Calculated properties

| Compound | Case | Functional | Remark | Result |
|---|---|---|---|---|
| Ta-for-Si substitution at the Σ5 (310)[001] STGB of fluorite CoSi2 | one solute atom per 0.89 nm² | r2SCAN | not checked against measurements; the fracture surfaces are metastable; the host has moments that may be an artifact | free-surface minus interface segregation energy per solute atom (Rice-Wang, negative = embrittling), with the most stable site on either fracture surface -0.29 eV; segregation-induced change in ideal work of fracture per unit area, solute at its most stable site on either fracture surface -0.05 J/m2; free-surface segregation energy ΔE_seg^FS in CoSi2, relative to the solute on a substitutional bulk site, for the most stable site on either fracture surface (negative = segregation favored) -1.59 eV |
| amorphous Ga-Zn oxide (Ga:Zn = 5:1) | O atom (bonded to 3 Ga; 3.36 Å from the defect) at interstitial H (charge -1; as a hydroxyl; nearest metals Ga at 2.4 Å, Ga at 2.5 Å, Ga at 2.5 Å, Ga at 2.7 Å and Ga at 2.9 Å) | r2SCAN | such values missed their lab check; a learned potential made the glass; metals trap two of the electrons; includes a lasting rearrangement of the glass | ¹⁷O quadrupole coupling C_Q (eQV_zz/h) 5.34 MHz; asymmetry parameter η of the electric field gradient tensor 0.28 |
| product complex of the gas-phase abstraction Co(acac)2 + OH → Co(CH3C(O)CHC(CH2)O)(acac) + H2O | quintet; acac: acetylacetonate | ωB97X-D3(BJ) | - | distance between the C and H atoms whose bond is broken in the reaction 3.70 angstrom; C-H Mayer bond order (bond broken by the reaction) 0.00; O–H distance (bond formed in the reaction) 0.97 angstrom; Mayer bond order for the oxygen–hydrogen bond established in the course of the reaction 0.97 |
| hydroxylated wurtzite ZnO(0001), with 5.6 bridging OH per nm² | surface Zn atom (bonded to 3 O, and to C of the adsorbate; 1.0 Å below the adsorbate-free surface's top heavy atom) beside reacted ZnEt2 (split into C2H5Zn (on O) and C2H5 (on Zn)), coverage 0.92 per nm² | r2SCAN ΔSCF on r2SCAN+rVV10 geometries | its lab check passed, but had no case like this; the slab has an unscreened polarization field; the slab's own field lowers the top's lines by roughly 0.2 eV against the substrate's; other products may be lower | XPS chemical shift of Zn 2p3/2 from the substrate component -0.05 eV; initial-state term of ΔE_B(Zn 2p3/2) relative to the substrate line 0.21 eV |
| amorphous Ga-Zn mixed oxide with a molar Ga-to-Zn ratio of 1:2 | O atom (neighbours Ga at 1.81 Å (which has 4 O), Ga at 1.83 Å (4 O), Zn at 2.01 Å (4 O)), defect-free, quenched sample 3 | r2SCAN | not checked against measurements; a learned potential made the glass | initial-state chemical shift of the O 1s binding energy from its mean in the defect-free film -0.06 eV |
| amorphous phase of In-Ga-Zn-O with 1:4:1 cation stoichiometry | In atom (bonded to 5 O; 3.70 Å from the defect) at an O vacancy holding one H (charge -1; as H on metal; the missing O was bonded to 1 In and 2 Ga; nearest metals In at 1.7 Å, Ga at 1.9 Å, Ga at 1.9 Å, Ga at 3.2 Å and Ga at 3.6 Å) | LAK on r2SCAN geometries | such values missed their lab check, which had only other elements; a learned potential made the glass; metals trap two of the electrons, and in HSE06 such forms are almost never as stable as charge +1 | ¹¹⁵In quadrupole coupling C_Q (eQV_zz/h) -248 MHz |
| the aqueous cleavage of the Si-N bond of SiF3-NHCH3 (a cluster model of SiCN) by HF | 3 further explicit waters, etchant at 1 mol/L, an alternative to the lowest path found, associative path | r2SCAN-D4/SMD//B3LYP-D4 | this method missed its lab check; rough, as a constrained structure stands in for a saddle; ωB97M-V's Si-N barriers are far below those from measured etch rates | effective activation Gibbs energy at 25 °C (maximum rise above the lowest preceding minimum, reactants included) 72.1 kJ/mol |
| alpha-cristobalite SiO2(101) with mixed OSiMe3/OH termination (2.4 and 2.4 groups/nm², respectively) | band of the antisymmetric C-H stretch of CH3 bonded to Si (10 modes per cell) at the reacting site after the step O-H* + SiMe3(NMe2) → O-SiMe3* + HNMe2, 1.6 nm² cell | r2SCAN+rVV10 | one of several forms of this termination; the product may have lower forms | mean length of the bonds involved in the stretch 1.093 angstrom; bond-parallel Cartesian force constant k_∥ between the two bonded atoms 30.3 eV/Å² |
| the gas-phase protolysis Pt(CH3)I(CO)2 + HI → PtI2(CO)2 + CH4 | - | transition-state theory with Eckart tunneling on PBE0-D3(BJ)//ωB97X-D3(BJ) | the same calculation in ωB97M-V missed its lab check on rates | log10 k at 100 °C (high-pressure limit, k in cm³ molecule⁻¹ s⁻¹) -24.0; log10 k at 200 °C (high-pressure limit, k in cm³ molecule⁻¹ s⁻¹) -21.8; log10 k at 300 °C (high-pressure limit, k in cm³ molecule⁻¹ s⁻¹) -20.4; log10 k at 400 °C (high-pressure limit, k in cm³ molecule⁻¹ s⁻¹) -19.4 |
| uncovered (111) face of rhodium | W atom (bonded to O and 4 Cl, and to 2 Rh of the surface) of intact adsorbed WOCl4, coverage 1.01 per nm² | RPBE ΔSCF on r2SCAN+rVV10 geometries | not checked against measurements; partly dissociated, with a bond stretched by over 18%; at best metastable, as a reacted form is lower; less sure for a transition metal in a compound | ΔBE(W 4f7/2) vs. W bonded to O and 4 Cl in WOCl4(g) (adsorbate-free surface work function added) -4.51 eV |
| chlorine-doped cubic SrTiO3 (space group Pm-3m), 1.23% O-site substitution, 6.2×10²⁰ cm⁻³ | periodic array of neutral dopants, at the undoped r2SCAN lattice, no spin-orbit coupling | LAK on r2SCAN geometries | not checked against measurements; forms that distort the whole host were lower | height of the Fermi level above the conduction band bottom for rigid-band doping of the pure crystal to the same free-electron density 0.108 eV; DOS(E_F) of the pristine host under equivalent rigid-band electron doping 9.5e+21 per eV per cm³ |
| bare TiN(100) + 1.4 F/nm² | recoil ejection of TiF from the surface, kick along the outward normal to the group TiF as a whole, which has 5 Ti-N bonds to the surface and whose Ti lies 1.83 Å below the highest atom, 0.71 nm² cell at 0 K | r2SCAN+rVV10 on r2SCAN geometries | not checked against measurements | rigid separation energy of neutral TiF from the surface (no atoms relaxed) 8.59 eV |